Computed values

With DFT (r2SCAN), we obtain for V_O + H near the interface of a-SiO2 on a-InGaZnO4 (0.1 Å into the amorphous SiO2 from interface 2) (remark: one site in one model; the passivant doesn't stay bonded at the defect; its depth differs with its charge; this method missed its lab check) a d(O-H), q = +3 of 0.982 Å, a harmonic O-H stretching-mode wavenumber (q = +3) of 3405 cm⁻¹, an anharmonic ν(O-H), q = +3 of 3125 cm⁻¹, a harmonic vibrational frequency of the O-D stretch, charge +3 of 2479 cm⁻¹ and a ν_anh(O-D), charge +3 of 2332 cm⁻¹.